Computed values

Formula	Symmetry	Case	Method	Remark	Result
the gas-phase dissociation Et2S2 → CH3CH2SS + C2H5	-	parent molecule: diethyl disulfide	PBE0-D3(BJ)//ωB97X-D3(BJ)	not checked against measurements	bond dissociation energy at 0 K 2.36 eV
coincidence interface of Al(111) with Al2-terminated α-Al2O3(0001)	-	matched at 3:1 surface cells, rotated by 30°, Al2O3 strained by 2.8% and 2.8%	DFT (r2SCAN)	an idealized interface; the interface's composition is only metastable	lowest formation energy of an interfacial Al vacancy (against bulk Al) 0.70 eV; lowest formation energy of an interfacial Al interstitial (against bulk Al) 2.37 eV
CH3NH adsorbed on Si-terminated tetragonal WSi2(112)	-	-	RPBE//rev-vdW-DF2	the same calculation in rev-vdW-DF2 missed its lab check	formation energy (against CH4(g), NH3(g) and H2(g)) 0.35 eV
low quartz (silicon dioxide)	-	tellurium replacing oxygen, net spin 1 μB at charge +3 and 2 μB at charge +2	HISS	it has rearranged away from the named sites; an unsure charge correction; this method missed its lab check	transition level above valence band (+3/+2) 1.21 eV; transition level below conduction band (+3/+2) 7.76 eV
bare Mo(110) versus amorphous SiO2 with 4.1 OH per nm²	-	initial uptake of bis(tert-butylimido)bis(dimethylamido)molybdenum after the inhibitor aniline (100 Pa; a layer with a one-molecule gap in each cell wherever it stays), precursor at 10 Pa	transition-state theory on optB88-vdW//r2SCAN+rVV10 (no better than guessing on published processes)	r2SCAN+rVV10 missed its lab check on sticking probabilities; first steps on ideal surfaces, not a film's selectivity; one patch of a glass that a learned potential made; the slab has a lower form; this approach missed its lab check on selectivity; uptake on Mo(110) is rough; uptake on SiO2 may be too high	log10 of the uptake rate on Mo(110) over that on SiO2 (150 °C) -0.8
RhAl	Pm-3m	free-standing 0.63 nm thick (110) film, 3 atomic layers, with 8 N atoms/nm² adsorbed in an ordered layer on the top face, 300 K, current along [1-10]	DFT (r2SCAN)	not checked against measurements; magnetic here, unlike the bulk, perhaps spuriously; functionals differ widely on its moments; the adsorbed layer is unstable against desorbing as molecules	ballistic conductance per width (Fermi level shifted by -0.2 eV) 4.87 G₀/nm; ballistic conductance per width (Fermi level shifted by -0.1 eV) 4.35 G₀/nm; ballistic conductance per width (Fermi level shifted by +0.1 eV) 3.81 G₀/nm; ballistic conductance per width (Fermi level shifted by +0.2 eV) 3.39 G₀/nm
the reaction Al(iPr-amd)* → Al* + iPr-amd* on Al/Co-terminated CoAl(110)	-	iPr-amd: N,N'-diisopropylacetamidinate	harmonic transition-state theory on rev-vdW-DF2	this method missed its lab check on barriers; the program warned about an electronic state; DFT didn't follow the whole path	log10 of the forward rate constant in s⁻¹ (200 °C) -10.2; log10 of the forward rate constant in s⁻¹ (300 °C) -6.6; log10 of the forward rate constant in s⁻¹ (400 °C) -4.0; log10 of the backward rate constant in s⁻¹ (300 °C, per site at unit coverages) 4.1
aluminium nitride	-	erbium replacing aluminum, neutral, 1e20 defects/cm³, averaged over directions	r2SCAN + T-matrix and Boltzmann transport	this method missed its lab check	reduction of the lattice thermal conductivity at 300 K 67 %; added thermal resistivity at 300 K 5.8 m K/kW
Al at Hf's lattice site in an m-HfO2(010) stack between TiN(001) electrodes	-	3.3 Å from the electrode's outer plane at interface 1, in the monoclinic HfO2, at a site bonded to 7 O, 9.4×10¹³ per cm²	DFT-PBEsol	one site in one model; only its sign was checked against measurements	shift of the electron barrier (positive if the effective work function rises) 0.06 eV
amorphous InGaZnO4 with 6.9 OH per nm²	-	HfCl4 adsorbed on a full inhibitor layer of aniline (bound by aniline + OH* → C6H6N* + H2O; 4.3 per nm²), less one molecule per cell,, 1.16 nm² cell	r2SCAN+rVV10	one patch of a glass that a learned potential made; the slab has a lower form	shortest distance from the molecule's Cl to the surface's H 2.27 Å; shortest distance from the molecule's Hf to the surface's O 2.19 Å; height of the precursor's Hf above the undisturbed layer's top heavy atom -1.0 Å; net Bader charge of the adsorbed molecule -0.11 e
HfSiO4	I41/amd	vacancy of O next to interstitial H, charge -2, spin 1/2, about C1 symmetry, nucleus: Si with 4 O at 1.58 to 1.64 Å, 3.23 Å from the atom with the most spin	r2SCAN on HSE06 geometries	the isotropic part lacks core polarization	isotropic ²⁹Si hyperfine coupling a -13.9 MHz; axial ²⁹Si hyperfine coupling b (A∥ = a + 2b) -1.03 MHz
HfO2 with the tetragonal P42/nmc structure	-	clamped to the polar phase's (011) plane at 0% biaxial strain, in its own lowest orientation	DFT (r2SCAN)	not checked against measurements	mean optical permittivity 4.72
Σ5 (310)[001] symmetric tilt grain boundary in CsCl-type IrAl containing interstitial N	-	most stable site, one solute atom per 0.85 nm²	DFT (r2SCAN)	-	shortest N-Al distance from the solute 1.83 Å; shortest N-Ir distance from the solute 2.16 Å; Bader charge of the N solute -1.89 e; Voronoi volume of the N solute 10.8 Å³
nickel monoaluminide	Pm-3m	rhenium replacing nickel	DFT-PBEsol	not checked against measurements	formation energy relative to that of Re's most stable site (extreme Ni-rich limit, where a native defect costs no energy) 0.07 eV; formation energy relative to that of Re's most stable site (extreme Al-rich limit, where a native defect costs no energy) 0.00 eV; formation energy relative to that of Re's most stable site (chemical potentials midway between their two extremes) 0.00 eV
wurtzite GaN with Gd on 4.17% of the cation sites	-	stress-free, one quasi-random Ga46Gd2N48 cell	DFT (r2SCAN)	the same calculation in r2SCAN+rVV10 missed its lab check	optical permittivity perpendicular to c 5.52; optical permittivity along c 5.66
gas-phase dissociative ionization e⁻ + GeMe2(OMe) → GeMe2⁺ + OCH3 + 2 e⁻	-	-	PBE0-D3(BJ)//ωB97X-D3(BJ)	not checked against measurements	thermochemical threshold energy at 0 K 10.34 eV
V_O defect in amorphous Ga-Zn oxide, Ga/Zn = 1/2	-	mean over sites	DD-PBE0	a learned potential made the glass; not checked against measurements	lowest single-hop barrier (charge +2, the vacancy moves) 0.79 eV
CuAl2	I4/mcm	interstitial Al	DFT (r2SCAN)	not checked against measurements; its lowest form is Al on Cu's site plus Cu interstitial	migration volume (along c) 4.2 Å³; Vineyard attempt frequency (along c) 31 THz; magnitude of the saddle's imaginary frequency (along c) 1.9 THz
product complex of the vapor-phase ligand redistribution Ta(CH3)3Cl2 + AlH3 → TaH(CH3)2Cl2 + AlH2(CH3)	-	singlet	PW6B95-D3(BJ)//ωB97X-D3(BJ)	not checked against measurements	enthalpy at 298 K relative to the separated reactants -121.5 kJ/mol
hydroxyl-terminated α-Al2O3(0001) at a bridging OH coverage of 15.3 nm⁻²	-	Hf atom (in C13H17HfO; bonded to O and 6 C, and to 3 O of the surface) of the adsorbed product of the step O-H* + Hf(MeCp)2Me(OMe) → O-Hf(MeCp)2(OMe)* + CH4, coverage 0.73 per nm²	r2SCAN ΔSCF on r2SCAN+rVV10 geometries	its lab check passed, but had no case like this; its calibration, in a metal, may not carry over; the product may have lower forms; less sure for a transition metal in a compound	core-level Hf 4f7/2 binding energy (from the vacuum level of the adsorbate-free surface, calibrated to one measured line) 20.06 eV
Cl-terminated Si(100)-(2×1) (one Cl per dimer atom)	-	C atom (bonded to 3 H and N; one of 2 alike) of intact adsorbed 1,3-dimethylimidazol-2-ylidene, coverage 0.85 per nm²	r2SCAN ΔSCF on r2SCAN+rVV10 geometries	a bond of the surface opens	core-level C 1s binding energy (from the vacuum level of the adsorbate-free surface, calibrated to one measured line) 291.37 eV
neutral Ca atom interacting with a neutral Nb atom in vacuum	-	lowest electronic state found	scalar-relativistic r2SCAN	-	highest occupied orbital energy (1.2 Å apart) -3.42 eV; highest occupied orbital energy (1.3 Å apart) -2.79 eV; highest occupied orbital energy (1.4 Å apart) -2.86 eV; highest occupied orbital energy (1.5 Å apart) -2.69 eV; highest occupied orbital energy (1.6 Å apart) -2.62 eV; highest occupied orbital energy (1.8 Å apart) -3.22 eV
amorphous Si3N4 with 4.3 F and 4.3 NH per nm²	-	etch step (*N)SiF3 + HF(g) + NH3(g) → *NH + NH3(g) + SiF4(g) (HF breaking the last Si-N back bond, with NH3 as the proton's relay; once the site has reacted with 2 HF), at the Si that starts bonded to F at 1.57, F at 1.58, F at 1.58 and N at 1.67 Å, whose 1.67 Å bond breaks, 1.16 nm² cell	transition-state theory on rev-vdW-DF2//r2SCAN+rVV10	r2SCAN+rVV10 missed its lab check on barriers; its edge-sharing tetrahedra may be unusually reactive; one patch of a glass that a learned potential made; one site of one small amorphous model; the products lie above the transition state; the surface is metastable, as it has a lower form	log10 of the rate constant of crossing the barrier in s⁻¹ (from the adsorbed state, 25 °C) 0.9; log10 of the rate constant of crossing the barrier in s⁻¹ (from the adsorbed state, 250 °C) 5.2; log10 of the rate constant of crossing the barrier in s⁻¹ (from the adsorbed state, 600 °C) 7.5
wurtzite GaN with Ca on 4.17% of the cation sites and Nb on 2.08% of the cation sites	-	stress-free, one quasi-random Ga45Ca2NbN48 cell, single domain	DFT (LDA)	the same calculation in r2SCAN+rVV10 missed its lab check	piezoelectric constant d33 3.6 pm/V; piezoelectric constant d31 -1.8 pm/V; piezoelectric constant d15 -3.7 pm/V; piezoelectric constant d33,f of a clamped film (along c) 2.51 pm/V